Within DD-RSH-CAM, a V_P center in ordered GaAs0.75P0.25 (P-43m) (remark: further charges may be stable) is found to have a transition level above valence band (+3/+1) of 0.16 eV, a transition level below conduction band (+3/+1) of 1.66 eV, a transition level above valence band (+1/-1) of 0.83 eV, a transition level below conduction band (+1/-1) of 0.98 eV, a transition level above valence band (-1/-3) of 1.65 eV and a transition level below conduction band (-1/-3) of 0.17 eV.
An O_F center in SrMgZnF6 (P-31c) was studied in r2SCAN with HSE06 band edges, where its transition level above valence band (+1/0) equals 1.37 eV, its transition level below conduction band (+1/0) equals 6.49 eV, its transition level above valence band (0/-1) equals 3.95 eV and its transition level below conduction band (0/-1) equals 3.91 eV.